Calculations on Rb5EuMo4O16 (P2/m) with r2SCAN yield a shortest Mo–O bond length of 1.73 angstrom, a shortest Eu–O bond length of 2.31 angstrom and a shortest Rb–O bond length of 2.72 angstrom.
Calculations on Cm2Se2S (No. 63) with HSE06 yield a calculated energy gap of 0.97 eV.